Relaxed structures from a DFT study of these cases:
- the Mn-Mn pair (Mn on Rh's site) in Rh (Fm-3m); 108-site supercell
- Mn on Rh's site in Rh (Fm-3m); 108-site supercell

They can include metastable forms, forms that only their symmetry keeps from distorting, and reference structures, such as a clean host or a free molecule. Many lattices were held, and may come from another functional. Learned potentials proposed many of the starting structures, and made any amorphous part.

A supercell with Mn in place of Rh (1 Mn and 107 Rh atoms, net moment 1.8 μB), relaxed in r2SCAN:
108
Lattice="0 -11.4155 0 -11.4155 0 0 0 0 -11.4155" pbc="T T T"
Rh 0 -11.413 -11.413
Rh -9.516 -9.513 -11.413
Rh -5.708 -9.513 -11.414
Rh -1.9 -9.513 -11.413
Rh 0 -7.613 -11.413
Rh 0 -3.805 -11.414
Rh -9.516 -11.413 -9.513
Rh -5.708 -11.414 -9.513
Rh -1.9 -11.413 -9.513
Rh -7.617 -9.513 -9.513
Rh -3.799 -9.513 -9.513
Mn 0 -9.513 -9.513
Rh -9.516 -7.613 -9.513
Rh -5.708 -7.612 -9.513
Rh -1.9 -7.613 -9.513
Rh -7.605 -5.702 -9.513
Rh -3.811 -5.702 -9.513
Rh 0 -5.714 -9.513
Rh -9.514 -3.805 -9.513
Rh -5.708 -3.805 -9.513
Rh -1.901 -3.805 -9.513
Rh -7.605 -1.908 -9.513
Rh -3.811 -1.908 -9.513
Rh 0 -1.896 -9.513
Rh 0 -11.413 -7.613
Rh -9.516 -9.513 -7.613
Rh -5.708 -9.513 -7.612
Rh -1.9 -9.513 -7.613
Rh -7.611 -7.61 -7.61
Rh -3.804 -7.61 -7.61
Rh 0 -7.613 -7.613
Rh -9.513 -5.709 -7.61
Rh -5.708 -5.708 -7.609
Rh -1.903 -5.709 -7.61
Rh -7.61 -3.805 -7.609
Rh -3.805 -3.805 -7.609
Rh 0 -3.805 -7.612
Rh -9.513 -1.901 -7.61
Rh -5.708 -1.903 -7.609
Rh -1.903 -1.901 -7.61
Rh -7.611 0 -7.61
Rh -3.804 0 -7.61
Rh -7.605 -9.513 -5.702
Rh -3.811 -9.513 -5.702
Rh 0 -9.513 -5.714
Rh -9.513 -7.61 -5.709
Rh -5.708 -7.609 -5.708
Rh -1.903 -7.61 -5.709
Rh -7.612 -5.709 -5.709
Rh -3.804 -5.709 -5.709
Rh 0 -5.702 -5.702
Rh -9.511 -3.805 -5.708
Rh -5.708 -3.805 -5.707
Rh -1.904 -3.805 -5.708
Rh -7.612 -1.901 -5.709
Rh -3.804 -1.901 -5.709
Rh 0 -1.908 -5.702
Rh -9.513 0 -5.709
Rh -5.708 -0.002 -5.708
Rh -1.903 0 -5.709
Rh 0 -11.414 -3.805
Rh -9.514 -9.513 -3.805
Rh -5.708 -9.513 -3.805
Rh -1.901 -9.513 -3.805
Rh -7.61 -7.609 -3.805
Rh -3.805 -7.609 -3.805
Rh 0 -7.612 -3.805
Rh -9.511 -5.708 -3.805
Rh -5.708 -5.707 -3.805
Rh -1.904 -5.708 -3.805
Rh -7.61 -3.805 -3.805
Rh -3.806 -3.805 -3.805
Rh 0 -3.805 -3.805
Rh -9.511 -1.903 -3.805
Rh -5.708 -1.903 -3.805
Rh -1.904 -1.903 -3.805
Rh -7.61 -0.002 -3.805
Rh -3.805 -0.002 -3.805
Rh -7.605 -9.513 -1.908
Rh -3.811 -9.513 -1.908
Rh 0 -9.513 -1.896
Rh -9.513 -7.61 -1.901
Rh -5.708 -7.609 -1.903
Rh -1.903 -7.61 -1.901
Rh -7.612 -5.709 -1.901
Rh -3.804 -5.709 -1.901
Rh 0 -5.702 -1.908
Rh -9.511 -3.805 -1.903
Rh -5.708 -3.805 -1.903
Rh -1.904 -3.805 -1.903
Rh -7.612 -1.901 -1.901
Rh -3.804 -1.901 -1.901
Rh 0 -1.908 -1.908
Rh -9.513 0 -1.901
Rh -5.708 -0.002 -1.903
Rh -1.903 0 -1.901
Rh -7.611 -7.61 0
Rh -3.804 -7.61 0
Rh -9.513 -5.709 0
Rh -5.708 -5.708 -0.002
Rh -1.903 -5.709 0
Rh -7.61 -3.805 -0.002
Rh -3.805 -3.805 -0.002
Rh -9.513 -1.901 0
Rh -5.708 -1.903 -0.002
Rh -1.903 -1.901 0
Rh -7.611 0 0
Rh -3.804 0 0

A supercell with Mn in place of Rh and Mn in place of Rh (2 Mn and 106 Rh atoms, net moment 4.1 μB), relaxed in r2SCAN:
108
Lattice="0 -11.4155 0 -11.4155 0 0 0 0 -11.4155" pbc="T T T"
Rh -0.008 -11.408 -11.402
Rh -9.512 -9.51 -11.414
Rh -1.895 -9.521 -11.402
Rh -11.413 -7.609 -11.414
Rh -3.802 -7.613 -11.414
Rh -9.516 -1.9 -11.414
Rh -1.905 -1.904 -11.414
Rh -3.806 -0.003 -11.414
Rh -5.702 -11.413 -9.513
Mn -11.385 -9.483 -9.513
Rh -7.616 -9.515 -9.513
Rh -3.797 -9.514 -9.513
Rh -9.504 -7.602 -9.513
Rh -5.714 -7.605 -9.513
Rh -1.902 -7.619 -9.513
Rh -7.6 -5.697 -9.513
Rh -3.81 -5.702 -9.513
Rh -0.002 -5.713 -9.513
Rh -9.508 -3.811 -9.513
Rh -5.718 -3.816 -9.513
Rh -1.9 -3.8 -9.513
Rh -7.604 -1.908 -9.513
Rh -3.814 -1.911 -9.513
Rh -0.001 -1.894 -9.513
Rh -9.521 0.001 -9.513
Mn -1.933 -0.03 -9.513
Rh -0.008 -11.408 -7.624
Rh -9.512 -9.51 -7.612
Rh -5.707 -9.513 -7.61
Rh -1.895 -9.521 -7.624
Rh -11.413 -7.609 -7.612
Rh -7.611 -7.609 -7.609
Rh -3.802 -7.613 -7.612
Rh -9.512 -5.708 -7.609
Rh -5.708 -5.708 -7.605
Rh -1.903 -5.708 -7.61
Rh -7.61 -3.805 -7.605
Rh -3.806 -3.805 -7.609
Rh 0 -3.805 -7.61
Rh -9.516 -1.9 -7.612
Rh -5.707 -1.904 -7.609
Rh -1.905 -1.904 -7.612
Rh -7.611 0 -7.61
Rh -3.806 -0.003 -7.612
Rh -7.604 -9.511 -5.701
Rh -3.809 -9.513 -5.705
Rh -0.001 -9.514 -5.719
Rh -9.514 -7.611 -5.708
Rh -5.706 -7.61 -5.709
Rh -1.902 -7.607 -5.705
Rh -11.413 -5.702 -5.701
Rh -7.612 -5.709 -5.707
Rh -3.806 -5.71 -5.709
Rh -9.513 -3.803 -5.709
Rh -5.707 -3.804 -5.707
Rh -1.905 -3.811 -5.701
Rh -7.613 -1.903 -5.709
Rh -3.804 -1.902 -5.708
Rh 0 -1.906 -5.705
Rh -9.509 0 -5.705
Rh -5.714 -0.002 -5.701
Rh -1.902 0.001 -5.719
Rh -0.002 -11.414 -3.805
Rh -9.514 -9.512 -3.805
Rh -5.707 -9.511 -3.805
Rh -1.901 -9.515 -3.805
Rh -7.609 -7.607 -3.805
Rh -3.807 -7.609 -3.805
Rh 0.001 -7.611 -3.805
Rh -9.51 -5.706 -3.805
Rh -5.708 -5.707 -3.805
Rh -1.904 -5.709 -3.805
Rh -11.414 -3.804 -3.805
Rh -7.61 -3.806 -3.805
Rh -3.808 -3.807 -3.805
Rh -9.511 -1.904 -3.805
Rh -5.709 -1.906 -3.805
Rh -1.904 -1.901 -3.805
Rh -7.611 -0.002 -3.805
Rh -3.804 -0.001 -3.805
Rh -7.604 -9.511 -1.91
Rh -3.809 -9.513 -1.905
Rh -0.001 -9.514 -1.891
Rh -9.514 -7.611 -1.902
Rh -5.706 -7.61 -1.902
Rh -1.902 -7.607 -1.905
Rh -11.413 -5.702 -1.91
Rh -7.612 -5.709 -1.903
Rh -3.806 -5.71 -1.902
Rh -9.513 -3.803 -1.902
Rh -5.707 -3.804 -1.903
Rh -1.905 -3.811 -1.91
Rh -7.613 -1.903 -1.902
Rh -3.804 -1.902 -1.902
Rh 0 -1.906 -1.905
Rh -9.509 0 -1.905
Rh -5.714 -0.002 -1.91
Rh -1.902 0.001 -1.891
Rh -5.707 -9.513 0
Rh -7.611 -7.609 -0.002
Rh -9.512 -5.708 -0.002
Rh -5.708 -5.708 -0.005
Rh -1.903 -5.708 0
Rh -7.61 -3.805 -0.005
Rh -3.806 -3.805 -0.002
Rh 0 -3.805 0
Rh -5.707 -1.904 -0.002
Rh -7.611 0 0

A supercell with Mn in place of Rh and Mn in place of Rh (2 Mn and 106 Rh atoms, net moment 3.4 μB), relaxed in r2SCAN:
108
Lattice="0 -11.4155 0 -11.4155 0 0 0 0 -11.4155" pbc="T T T"
Rh -9.517 -9.515 -11.412
Rh -1.899 -9.515 -11.412
Rh 0 -7.613 -11.412
Rh 0 -3.803 -11.412
Rh -9.517 -1.9 -11.412
Rh -1.899 -1.9 -11.412
Rh -7.612 -9.507 -9.513
Rh -3.803 -9.507 -9.513
Mn 0 -9.524 -9.513
Rh -9.516 -7.613 -9.513
Rh -5.708 -7.612 -9.513
Rh -1.899 -7.613 -9.513
Rh -7.6 -5.708 -9.513
Rh -3.816 -5.708 -9.513
Rh 0 -5.708 -9.513
Rh -9.516 -3.803 -9.513
Rh -5.708 -3.804 -9.513
Rh -1.899 -3.803 -9.513
Rh -7.612 -1.908 -9.513
Rh -3.803 -1.908 -9.513
Mn 0 -1.891 -9.513
Rh -9.511 0 -9.513
Rh -5.708 0 -9.513
Rh -1.904 0 -9.513
Rh -9.517 -9.515 -7.614
Rh -5.708 -9.512 -7.609
Rh -1.899 -9.515 -7.614
Rh -7.611 -7.61 -7.608
Rh -3.804 -7.61 -7.608
Rh 0 -7.613 -7.614
Rh -9.513 -5.708 -7.61
Rh -5.708 -5.708 -7.607
Rh -1.902 -5.708 -7.61
Rh -7.611 -3.805 -7.608
Rh -3.804 -3.805 -7.608
Rh 0 -3.803 -7.614
Rh -9.517 -1.9 -7.614
Rh -5.708 -1.903 -7.609
Rh -1.899 -1.9 -7.614
Rh -7.612 0 -7.61
Rh -3.803 0 -7.61
Rh 0 0 -7.609
Rh -7.606 -9.514 -5.703
Rh -3.81 -9.514 -5.703
Rh 0 -9.507 -5.71
Rh -9.511 -7.61 -5.708
Rh -5.708 -7.608 -5.706
Rh -1.904 -7.61 -5.708
Rh -7.613 -5.708 -5.711
Rh -3.802 -5.708 -5.711
Rh 0 -5.708 -5.697
Rh -9.511 -3.805 -5.708
Rh -5.708 -3.807 -5.706
Rh -1.904 -3.805 -5.708
Rh -7.606 -1.902 -5.703
Rh -3.81 -1.902 -5.703
Rh 0 -1.908 -5.71
Rh -9.512 0 -5.71
Rh -5.708 0 -5.707
Rh -1.903 0 -5.71
Rh -9.512 -9.512 -3.805
Rh -5.708 -9.512 -3.805
Rh -1.904 -9.512 -3.805
Rh -7.609 -7.608 -3.805
Rh -3.807 -7.608 -3.805
Rh 0 -7.612 -3.805
Rh -9.51 -5.708 -3.805
Rh -5.708 -5.708 -3.805
Rh -1.906 -5.708 -3.805
Rh -7.609 -3.807 -3.805
Rh -3.807 -3.807 -3.805
Rh 0 -3.804 -3.805
Rh -9.512 -1.903 -3.805
Rh -5.708 -1.904 -3.805
Rh -1.904 -1.903 -3.805
Rh -7.609 0 -3.805
Rh -3.806 0 -3.805
Rh 0 0 -3.805
Rh -7.606 -9.514 -1.907
Rh -3.81 -9.514 -1.907
Rh 0 -9.507 -1.901
Rh -9.511 -7.61 -1.902
Rh -5.708 -7.608 -1.904
Rh -1.904 -7.61 -1.902
Rh -7.613 -5.708 -1.9
Rh -3.802 -5.708 -1.9
Rh 0 -5.708 -1.913
Rh -9.511 -3.805 -1.902
Rh -5.708 -3.807 -1.904
Rh -1.904 -3.805 -1.902
Rh -7.606 -1.902 -1.907
Rh -3.81 -1.902 -1.907
Rh 0 -1.908 -1.901
Rh -9.512 0 -1.901
Rh -5.708 0 -1.903
Rh -1.903 0 -1.901
Rh -5.708 -9.512 -0.001
Rh -7.611 -7.61 -0.002
Rh -3.804 -7.61 -0.002
Rh -9.513 -5.708 0
Rh -5.708 -5.708 -0.003
Rh -1.902 -5.708 0
Rh -7.611 -3.805 -0.002
Rh -3.804 -3.805 -0.002
Rh -5.708 -1.903 -0.001
Rh -7.612 0 0
Rh -3.803 0 0
Rh 0 0 -0.002

A supercell with Mn in place of Rh and Mn in place of Rh (2 Mn and 106 Rh atoms, net moment 3.7 μB), relaxed in r2SCAN:
108
Lattice="0 -11.4155 0 -11.4155 0 0 0 0 -11.4155" pbc="T T T"
Rh -1.899 -9.514 -11.413
Rh -3.804 -7.61 -11.414
Rh 0.001 -7.614 -11.413
Rh -1.903 -5.709 -11.414
Rh -9.516 -11.413 -9.522
Mn -11.413 -9.515 -9.515
Rh -7.617 -9.513 -9.514
Rh -3.797 -9.511 -9.513
Rh -9.514 -7.606 -9.508
Rh -5.708 -7.613 -9.514
Rh -1.899 -7.614 -9.514
Rh -7.602 -5.701 -9.512
Rh -3.811 -5.702 -9.512
Rh -0.002 -5.716 -9.513
Rh -9.514 -3.811 -9.507
Rh -5.709 -3.804 -9.514
Rh -1.9 -3.804 -9.514
Rh -7.605 -1.907 -9.514
Rh -3.812 -1.911 -9.512
Rh 0 -1.896 -9.514
Rh -5.702 0.001 -9.507
Rh -1.907 0.001 -9.508
Rh 0.001 -11.414 -7.612
Rh -9.515 -9.514 -7.612
Rh -5.707 -9.511 -7.611
Rh -1.899 -9.511 -7.615
Rh -7.609 -7.61 -7.611
Rh -3.804 -7.61 -7.611
Rh -0.002 -7.614 -7.615
Rh -9.513 -5.709 -7.611
Rh -5.707 -5.707 -7.608
Rh -1.903 -5.709 -7.611
Rh -7.608 -3.806 -7.608
Rh -3.806 -3.806 -7.608
Rh -0.002 -3.806 -7.611
Rh -9.513 -1.9 -7.61
Rh -5.707 -1.905 -7.608
Rh -1.903 -1.904 -7.611
Rh -7.613 0 -7.61
Rh -3.804 0 -7.611
Rh -7.605 -9.513 -5.7
Rh -3.811 -9.511 -5.703
Rh 0 -9.513 -5.714
Rh -9.513 -7.605 -5.715
Rh -5.709 -7.61 -5.706
Rh -1.901 -7.612 -5.708
Rh -7.61 -5.709 -5.709
Rh -3.803 -5.71 -5.711
Rh -0.002 -5.702 -5.703
Rh -9.511 -3.811 -5.713
Rh -5.71 -3.803 -5.705
Rh -1.903 -3.804 -5.706
Rh -7.612 -1.901 -5.707
Rh -3.804 -1.903 -5.709
Rh 0 -1.908 -5.7
Rh -9.513 0 -5.701
Rh -5.702 -0.002 -5.713
Rh -1.908 0 -5.715
Rh -9.514 -9.515 -3.804
Rh -5.709 -9.513 -3.805
Rh -1.9 -9.513 -3.805
Rh -7.61 -7.609 -3.805
Rh -3.806 -7.608 -3.808
Rh 0 -7.613 -3.805
Rh -9.511 -5.707 -3.804
Rh -5.707 -5.707 -3.808
Rh -1.905 -5.707 -3.808
Rh -7.61 -3.804 -3.805
Rh -3.806 -3.806 -3.808
Rh 0 -3.804 -3.805
Rh -9.511 -1.899 -3.801
Rh -5.709 -1.903 -3.805
Rh -1.904 -1.903 -3.805
Rh -11.414 0.001 -3.804
Rh -7.614 -0.002 -3.801
Rh -3.806 -0.002 -3.804
Mn -9.515 -11.413 -1.901
Rh -11.413 -9.516 -1.893
Rh -7.606 -9.514 -1.907
Rh -3.811 -9.514 -1.908
Rh -9.513 -7.617 -1.901
Rh -5.701 -7.602 -1.903
Rh -1.907 -7.605 -1.902
Rh -7.613 -5.708 -1.901
Rh -3.804 -5.709 -1.901
Rh 0.001 -5.702 -1.908
Rh -9.511 -3.797 -1.903
Rh -5.702 -3.811 -1.904
Rh -1.911 -3.812 -1.903
Rh -7.614 -1.899 -1.901
Rh -3.804 -1.9 -1.901
Rh 0.001 -1.907 -1.907
Rh -5.716 -0.002 -1.903
Rh -1.896 0 -1.901
Rh -9.511 -9.511 0
Rh -5.709 -9.513 0.001
Rh -7.61 -7.61 0
Rh -9.513 -5.709 -0.001
Rh -5.707 -5.707 0
Rh -7.61 -3.804 -0.002
Rh -3.806 -3.806 0
Rh 0 -3.804 0.001
Rh -9.514 -1.899 -0.002
Rh -5.709 -1.903 -0.002
Rh -1.903 -1.903 0
Rh -7.614 0.001 -0.002
Rh -3.804 0 -0.001
Rh -0.002 -0.002 0

A supercell with Mn in place of Rh and Mn in place of Rh (2 Mn and 106 Rh atoms), relaxed in r2SCAN:
108
Lattice="0 -11.4155 0 -11.4155 0 0 0 0 -11.4155" pbc="T T T"
Rh -9.518 -9.516 -11.411
Rh -1.898 -9.516 -11.411
Rh 0 -7.613 -11.413
Rh 0 -3.803 -11.413
Rh -9.518 -1.899 -11.411
Rh -1.898 -1.899 -11.411
Rh -7.612 -9.507 -9.513
Rh -3.804 -9.507 -9.513
Mn 0 -9.522 -9.513
Rh -9.516 -7.613 -9.513
Rh -5.708 -7.612 -9.513
Rh -1.9 -7.613 -9.513
Rh -7.599 -5.708 -9.513
Rh -3.816 -5.708 -9.513
Rh 0 -5.708 -9.513
Rh -9.516 -3.803 -9.513
Rh -5.708 -3.803 -9.513
Rh -1.9 -3.803 -9.513
Rh -7.612 -1.909 -9.513
Rh -3.804 -1.909 -9.513
Mn 0 -1.894 -9.513
Rh -9.511 0 -9.513
Rh -5.708 0 -9.513
Rh -1.905 0 -9.513
Rh -9.518 -9.516 -7.615
Rh -5.708 -9.512 -7.609
Rh -1.898 -9.516 -7.615
Rh -7.611 -7.61 -7.609
Rh -3.805 -7.61 -7.609
Rh 0 -7.613 -7.613
Rh -9.513 -5.708 -7.611
Rh -5.708 -5.708 -7.607
Rh -1.902 -5.708 -7.611
Rh -7.611 -3.806 -7.609
Rh -3.805 -3.806 -7.609
Rh 0 -3.803 -7.613
Rh -9.518 -1.899 -7.615
Rh -5.708 -1.904 -7.609
Rh -1.898 -1.899 -7.615
Rh -7.612 0 -7.61
Rh -3.804 0 -7.61
Rh 0 0 -7.608
Rh -7.606 -9.514 -5.703
Rh -3.81 -9.514 -5.703
Rh 0 -9.507 -5.709
Rh -9.511 -7.61 -5.708
Rh -5.708 -7.608 -5.706
Rh -1.904 -7.61 -5.708
Rh -7.613 -5.708 -5.711
Rh -3.802 -5.708 -5.711
Rh 0 -5.708 -5.697
Rh -9.511 -3.806 -5.708
Rh -5.708 -3.807 -5.706
Rh -1.904 -3.806 -5.708
Rh -7.606 -1.902 -5.703
Rh -3.81 -1.902 -5.703
Rh 0 -1.909 -5.709
Rh -9.512 0 -5.709
Rh -5.708 0 -5.707
Rh -1.903 0 -5.709
Rh -9.512 -9.512 -3.805
Rh -5.708 -9.511 -3.805
Rh -1.904 -9.512 -3.805
Rh -7.609 -7.608 -3.805
Rh -3.807 -7.608 -3.805
Rh 0 -7.612 -3.805
Rh -9.509 -5.708 -3.805
Rh -5.708 -5.708 -3.805
Rh -1.906 -5.708 -3.805
Rh -7.609 -3.807 -3.805
Rh -3.807 -3.807 -3.805
Rh 0 -3.803 -3.805
Rh -9.512 -1.904 -3.805
Rh -5.708 -1.904 -3.805
Rh -1.904 -1.904 -3.805
Rh -7.609 0 -3.805
Rh -3.806 0 -3.805
Rh 0 0 -3.805
Rh -7.606 -9.514 -1.907
Rh -3.81 -9.514 -1.907
Rh 0 -9.507 -1.901
Rh -9.511 -7.61 -1.902
Rh -5.708 -7.608 -1.904
Rh -1.904 -7.61 -1.902
Rh -7.613 -5.708 -1.9
Rh -3.802 -5.708 -1.9
Rh 0 -5.708 -1.914
Rh -9.511 -3.806 -1.902
Rh -5.708 -3.807 -1.904
Rh -1.904 -3.806 -1.902
Rh -7.606 -1.902 -1.907
Rh -3.81 -1.902 -1.907
Rh 0 -1.909 -1.901
Rh -9.512 0 -1.901
Rh -5.708 0 -1.904
Rh -1.903 0 -1.901
Rh -5.708 -9.512 -0.001
Rh -7.611 -7.61 -0.002
Rh -3.805 -7.61 -0.002
Rh -9.513 -5.708 0
Rh -5.708 -5.708 -0.004
Rh -1.902 -5.708 0
Rh -7.611 -3.806 -0.002
Rh -3.805 -3.806 -0.002
Rh -5.708 -1.904 -0.001
Rh -7.612 0 -0.001
Rh -3.804 0 -0.001
Rh 0 0 -0.002

A supercell with Mn in place of Rh and Mn in place of Rh (2 Mn and 106 Rh atoms), relaxed in r2SCAN:
108
Lattice="0 -11.4155 0 -11.4155 0 0 0 0 -11.4155" pbc="T T T"
Rh -5.709 -9.513 -11.414
Rh -1.899 -9.513 -11.413
Rh -3.804 -7.609 -11.413
Rh 0 -7.614 -11.413
Rh -1.904 -5.709 -11.413
Rh 0 -3.804 -11.414
Rh -9.516 -11.412 -9.52
Rh -1.906 -11.414 -9.508
Mn -11.414 -9.514 -9.516
Rh -7.618 -9.513 -9.514
Rh -3.798 -9.511 -9.512
Rh -9.515 -7.607 -9.508
Rh -5.709 -7.613 -9.514
Rh -1.9 -7.613 -9.514
Rh -7.602 -5.701 -9.512
Rh -3.811 -5.702 -9.511
Rh -0.002 -5.715 -9.512
Rh -9.514 -3.811 -9.507
Rh -5.709 -3.804 -9.514
Rh -1.9 -3.804 -9.514
Rh -7.605 -1.908 -9.514
Rh -3.812 -1.911 -9.512
Rh 0 -1.895 -9.514
Rh -5.702 0.001 -9.507
Rh 0 -11.413 -7.612
Rh -9.515 -9.513 -7.612
Rh -5.707 -9.511 -7.611
Rh -1.9 -9.511 -7.615
Rh -7.609 -7.61 -7.61
Rh -3.804 -7.609 -7.61
Rh -0.002 -7.613 -7.615
Rh -9.513 -5.709 -7.611
Rh -5.707 -5.707 -7.608
Rh -1.903 -5.708 -7.61
Rh -7.608 -3.806 -7.608
Rh -3.806 -3.806 -7.608
Rh -0.002 -3.806 -7.611
Rh -9.513 -1.9 -7.611
Rh -5.707 -1.905 -7.608
Rh -1.903 -1.904 -7.61
Rh -7.613 0 -7.611
Rh -3.804 0 -7.611
Rh -7.604 -9.514 -5.701
Rh -3.811 -9.511 -5.702
Rh 0 -9.513 -5.713
Rh -9.514 -7.604 -5.715
Rh -5.709 -7.61 -5.706
Rh -1.901 -7.612 -5.707
Rh -7.61 -5.709 -5.709
Rh -3.803 -5.71 -5.71
Rh -0.002 -5.702 -5.702
Rh -9.511 -3.811 -5.714
Rh -5.71 -3.803 -5.705
Rh -1.903 -3.804 -5.706
Rh -7.612 -1.901 -5.708
Rh -3.804 -1.903 -5.709
Rh 0.001 -1.909 -5.701
Rh -9.513 0 -5.702
Rh -5.702 -0.002 -5.714
Rh -1.909 0.001 -5.715
Rh -9.513 -9.515 -3.803
Rh -5.709 -9.513 -3.805
Rh -1.9 -9.513 -3.805
Rh -7.61 -7.609 -3.805
Rh -3.806 -7.608 -3.807
Rh 0 -7.613 -3.805
Rh -9.511 -5.707 -3.804
Rh -5.707 -5.707 -3.807
Rh -1.905 -5.707 -3.807
Rh -7.609 -3.804 -3.805
Rh -3.806 -3.806 -3.807
Rh 0 -3.804 -3.805
Rh -9.511 -1.9 -3.801
Rh -5.708 -1.903 -3.805
Rh -1.904 -1.903 -3.805
Rh -11.413 0 -3.803
Rh -7.613 -0.002 -3.801
Rh -3.806 -0.002 -3.804
Mn -9.514 -11.414 -1.9
Rh -11.412 -9.516 -1.895
Rh -7.607 -9.515 -1.907
Rh -3.811 -9.514 -1.908
Rh -9.513 -7.618 -1.901
Rh -5.701 -7.602 -1.903
Rh -1.908 -7.605 -1.902
Rh -7.613 -5.709 -1.901
Rh -3.804 -5.709 -1.901
Rh 0.001 -5.702 -1.908
Rh -9.511 -3.798 -1.903
Rh -5.702 -3.811 -1.905
Rh -1.911 -3.812 -1.903
Rh -11.414 -1.906 -1.907
Rh -7.613 -1.9 -1.902
Rh -3.804 -1.9 -1.901
Rh -5.715 -0.002 -1.903
Rh -1.895 0 -1.901
Rh -11.413 -11.413 0
Rh -9.515 -9.515 0
Rh -7.61 -7.61 0
Rh -9.513 -5.709 -0.001
Rh -5.707 -5.707 0
Rh -7.609 -3.804 -0.002
Rh -3.806 -3.806 0
Rh -9.513 -1.899 -0.002
Rh -5.709 -1.904 -0.002
Rh -1.903 -1.903 0
Rh -7.614 0 -0.002
Rh -3.804 0 -0.001

A supercell with Mn in place of Rh and Mn in place of Rh (2 Mn and 106 Rh atoms), relaxed in r2SCAN:
108
Lattice="0 -11.4155 0 -11.4155 0 0 0 0 -11.4155" pbc="T T T"
Rh -0.006 -11.41 -11.408
Rh -9.514 -9.511 -11.412
Rh -1.897 -9.519 -11.408
Rh -11.413 -7.611 -11.412
Rh -1.905 -1.902 -11.412
Rh -3.804 -0.002 -11.412
Rh -5.702 -11.413 -9.513
Mn -11.409 -9.506 -9.513
Rh -7.616 -9.515 -9.513
Rh -3.797 -9.513 -9.513
Rh -9.509 -7.607 -9.513
Rh -5.714 -7.606 -9.513
Rh -1.902 -7.618 -9.513
Rh -7.601 -5.698 -9.513
Rh -3.81 -5.702 -9.513
Rh -0.002 -5.713 -9.513
Rh -9.508 -3.811 -9.513
Rh -5.717 -3.814 -9.513
Rh -1.9 -3.799 -9.513
Rh -7.604 -1.907 -9.513
Rh -3.809 -1.906 -9.513
Rh 0 -1.895 -9.513
Rh -9.521 0 -9.513
Mn -1.909 -0.007 -9.513
Rh -0.006 -11.41 -7.617
Rh -9.514 -9.511 -7.614
Rh -5.707 -9.512 -7.61
Rh -1.897 -9.519 -7.617
Rh -11.413 -7.611 -7.614
Rh -7.612 -7.61 -7.609
Rh -3.803 -7.613 -7.611
Rh -9.512 -5.71 -7.609
Rh -5.708 -5.707 -7.606
Rh -1.903 -5.708 -7.61
Rh -7.61 -3.806 -7.606
Rh -3.806 -3.803 -7.609
Rh 0.001 -3.805 -7.61
Rh -9.515 -1.9 -7.611
Rh -5.706 -1.903 -7.609
Rh -1.905 -1.902 -7.614
Rh -7.611 -0.001 -7.61
Rh -3.804 -0.002 -7.614
Rh -7.605 -9.511 -5.702
Rh -3.811 -9.513 -5.704
Rh 0 -9.513 -5.718
Rh -9.514 -7.611 -5.708
Rh -5.707 -7.61 -5.709
Rh -1.903 -7.605 -5.704
Rh -11.413 -5.703 -5.702
Rh -7.612 -5.709 -5.708
Rh -3.806 -5.709 -5.709
Rh -9.512 -3.804 -5.709
Rh -5.706 -3.804 -5.708
Rh -1.905 -3.81 -5.702
Rh -7.612 -1.903 -5.709
Rh -3.804 -1.901 -5.708
Rh 0 -1.908 -5.704
Rh -9.508 0 -5.704
Rh -5.713 -0.002 -5.702
Rh -1.902 0 -5.718
Rh -0.001 -11.414 -3.805
Rh -9.514 -9.512 -3.805
Rh -5.708 -9.511 -3.805
Rh -1.901 -9.514 -3.805
Rh -11.414 -7.612 -3.805
Rh -7.609 -7.607 -3.805
Rh -3.808 -7.608 -3.805
Rh -9.51 -5.707 -3.805
Rh -5.709 -5.707 -3.805
Rh -1.904 -5.708 -3.805
Rh -11.414 -3.805 -3.805
Rh -7.609 -3.806 -3.805
Rh -3.808 -3.806 -3.805
Rh -9.51 -1.905 -3.805
Rh -5.709 -1.906 -3.805
Rh -1.904 -1.901 -3.805
Rh -7.611 -0.001 -3.805
Rh -3.804 -0.001 -3.805
Rh -7.605 -9.511 -1.908
Rh -3.811 -9.513 -1.906
Rh 0 -9.513 -1.892
Rh -9.514 -7.611 -1.902
Rh -5.707 -7.61 -1.902
Rh -1.903 -7.605 -1.906
Rh -11.413 -5.703 -1.908
Rh -7.612 -5.709 -1.902
Rh -3.806 -5.709 -1.902
Rh -9.512 -3.804 -1.902
Rh -5.706 -3.804 -1.902
Rh -1.905 -3.81 -1.908
Rh -7.612 -1.903 -1.902
Rh -3.804 -1.901 -1.902
Rh 0 -1.908 -1.906
Rh -9.508 0 -1.906
Rh -5.713 -0.002 -1.908
Rh -1.902 0 -1.892
Rh -5.707 -9.512 0
Rh -7.612 -7.61 -0.001
Rh -3.803 -7.613 0.001
Rh -9.512 -5.71 -0.001
Rh -5.708 -5.707 -0.004
Rh -1.903 -5.708 0
Rh -7.61 -3.806 -0.004
Rh -3.806 -3.803 -0.001
Rh 0.001 -3.805 0
Rh -9.515 -1.9 0.001
Rh -5.706 -1.903 -0.001
Rh -7.611 -0.001 0
